Computed values

Calculations on the reaction Ti(NMe2)4 → Ti(NMe2)3* + NMe2* (dissociative adsorption) on bare Si(100), with buckled dimers (p(2×2)) (1.18 nm² cell) with rev-vdW-DF2//r²SCAN+rVV10 (remark: not checked against measurements) yield an adsorption energy before reaction (negative if bound) of -3.06 eV, a reaction energy with the separated reactants as the zero of energy, to the product of -3.39 eV and an energy of reaction from isolated reactants to product, at the best site identified of -3.50 eV.
With r²SCAN+rVV10, we obtain for the reaction N-H* + AlCl3 → N-AlCl2* + HCl (first ligand exchange) on α-cristobalite SiO₂(101) with 4.9 × 10¹⁴ NH₂ groups per cm² (1.63 nm² cell) (remark: not checked against measurements; the surface is metastable, as it has a lower form) an adsorption energy before reaction (negative if bound) of -2.33 eV, an energy of reaction between isolated reactants and isolated products of -0.90 eV, a ΔE_rxn from the separated reactants to the separated products, at the most favourable site found of -0.95 eV, an E(adsorbed products) − E(separated reactants), before desorption of -1.42 eV and an energy needed to release the adsorbed product into the gas phase of 0.52 eV.